{"formula": "ScPd14Ag", "sg": "P4/mmm", "case": "neutral O interstitial, 32-atom cell", "xc": "GGA-PBEsol", "N(E) within ~0.4 eV of EF [states/eV per atom]": 1.159}
{"formula": "CaTaIr", "sg": "P4/nmm", "case": "(101) face, 15.0 Å film", "xc": "r²SCAN", "specific surface energy [J m⁻²]": 1.64}
{"formula": "MgSn2As2", "sg": "R-3m", "case": "(11-20) face, 8.1 Å film", "xc": "HSE", "calculated lowest direct bandgap [eV]": 0.345}
{"formula": "InGa5AsSb5", "sg": "P3m1", "case": "neutral antisite Sb on the Ga sublattice (site 5 of 5), 36-atom cell", "xc": "TM", "remark": "doubtful", "total magnetization of the cell [Bohr magnetons]": 0.222, "largest on-site spin moment [Bohr magnetons]": 0.022}